Calculated properties

PdZn3 [I4/mmm], (100) surface, 3.7 Å film by HSE → calculated band gap E_g 0.00 eV
Ni₅Cu₆ [C2/m, No. 12] by r²SCAN+rVV10 → DOS within ~0.4 eV of E_F 1.122 states/eV per atom
Ti₂WAl [P4/mmm, No. 123], (110) surface plane, film thickness 4.6 Å by LDA → work function φ 4.59 eV
TaVSi [P4/nmm, No. 129], (100) surface plane, film thickness 8.8 Å by HSE → DOS within ~0.2 eV of E_F 0.475 states/eV per atom